Simulation summary

compound; symmetry; functional; result
La8CoIr3; R-3m; r2SCAN+rVV10; "minimum lanthanum–cobalt bond distance d_min 2.80 Å; minimum lanthanum–iridium bond distance d_min 2.85 Å"
La10Sn3Ge3; P-62m; r2SCAN; "number of electrons in occupied 5p states per Sn atom 3.0; occupied Sn 5p band centre relative to E_F -1.70 eV; number of electrons in occupied 4s states per Ge atom 1.4; occupied Ge 4s band centre relative to E_F -7.80 eV; number of electrons in occupied 4p states per Ge atom 3.0; occupied Ge 4p band centre relative to E_F -1.62 eV"
chromium vanadate; Imma; r2SCAN+U; "m*_h,a 1.6 mₑ; m_h* (∥ c) 1.6 mₑ; b-axis hole mass m_h,b 1.8 mₑ"
W3MoAl; C2/m; r2SCAN; "lightness in the CIE L*a*b* color space 81; colour parameter a* -1; yellowness (b*) 1; C*_ab 2"
BaAgAl; C2/m; r2SCAN; "C11 61.1 GPa; C12 21.6 GPa; C13 21.2 GPa; C22 88.6 GPa; C23 17.2 GPa; C33 67.2 GPa"
Cs3Rb2NaCl6; C2/m; r2SCAN+rVV10 shifted to the HSE06 gap; "energy at which direct absorption first reaches 1 per micrometre 6.20 eV; theoretical offset of the absorption onset above the band gap 0.04 eV; energy at which direct absorption first reaches 10 per micrometre 6.76 eV; coefficient of direct absorption for 589 nm light 0.00 per μm; theoretical maximum power conversion efficiency of a 0.5 μm thick solar cell from direct absorption 0.0 %"
Na2S2O3; P21/c; r2SCAN; "electron effective mass along b 2.2 mₑ; conduction-band effective mass at 9° from the c axis 2.4 mₑ; CB effective mass m_e* at 9° from the a* direction 7.5 mₑ"
Y3Mg3CuZnAl; P-6; r2SCAN; "avg. Bader vol. (Y) 18.7 Å3; avg. Bader vol. (Mg) 9.2 Å3; avg. Bader vol. (Cu) 40.9 Å3; avg. Bader vol. (Zn) 37.0 Å3; avg. Bader vol. (Al) 41.4 Å3"
CuCrZrS4; Imma; r2SCAN; atomic volume 18.9 Å³ per atom
Cs4Re6Se13; C2/c; r2SCAN+rVV10; formation energy per atom -0.79 eV/atom
PbIn2Br6; R3; r2SCAN+rVV10; "number of electrons in occupied 4p states per Br atom 5.3; Br 4p-band center vs. VBM (occupied states) -2.20 eV"
Sr3Ga2O5Cl2; P212121; r2SCAN; formation energy per atom -2.69 eV/atom
PtInGa2; Cmcm; r2SCAN; "Ga quadrupolar coupling constant C_Q (absolute value) 6.27 MHz; highest Ga NQR frequency 3.15 MHz"
KNa2NiO2; I4/mmm; r2SCAN; conduction-band effective mass 31.00 mₑ
La3PdSi3; C2/m; r2SCAN; "C11 125 GPa; C12 51.0 GPa; C13 45.2 GPa; C22 126 GPa; C23 52.6 GPa; C33 128 GPa"
Ti6Fe5Ir; Immm; r2SCAN; atomic volume 13.4 Å³ per atom